Simulation summary

With DFT-r2SCAN, we obtain for Be$_3$CoS$_4$ (Pmn2$_1$, orthorhombic) (temperature: 300) a four-phonon contribution to the total scattering rate of heat-carrying phonons at room temperature (BTE, r2SCAN) of 4.4 % and a mean free path above which phonons carry half of the heat at room temperature (Boltzmann transport, r²SCAN) of 214.0 nm. Calculations on rock-salt BaO (Fm$\bar{3}$m, cubic) with DFT-r2SCAN yield an E$_f$ of -2.8 eV per atom. Experiment gives it a formation enthalpy of -558.2 kJ/mol, or -2.893 eV/atom (298 K).